First-principles data

Q: What does GGA-PBEsol give for anatase-structured TiO2–ZrO2 ordered as a (100) superlattice (1 and 1 cation planes in turn, stress-free, space group P21/m, the ideal anatase cell's axes) (remark: the same calculation in r2SCAN+rVV10 missed its lab check)?
A: The soft-mode frequency (E ∥ a) is 162 1/cm, the soft-mode frequency along the b axis is 50 1/cm, the soft TO mode frequency for E ∥ c is 295 1/cm, the relative contribution of the soft mode to the lattice dielectric constant along a is 0.10, the fractional soft-mode contribution to ε_ion along b is 0.23 and the fraction of the c-axis ionic permittivity due to the soft mode is 0.10.

Q: What does GGA-PBEsol give for rutile-structured TiO2 ((111) film clamped to the lattice of RhO2, space group C2/m, the ideal rutile cell's axes a ≤ b) (remark: the same calculation in r2SCAN+rVV10 missed its lab check; its symmetry isn't settled; r2SCAN+rVV10 missed a lab check of how strain shifts anatase's soft mode; undoped rutile TiO2 comes out much too soft)?
A: The soft-mode frequency (E ∥ a) is 83 1/cm, the soft-mode frequency along the b axis is 83 1/cm, the soft TO mode frequency for E ∥ c is 9 1/cm, the relative contribution of the soft mode to the lattice dielectric constant along a is 0.41, the fractional soft-mode contribution to ε_ion along b is 0.41 and the fraction of the c-axis ionic permittivity due to the soft mode is 0.18.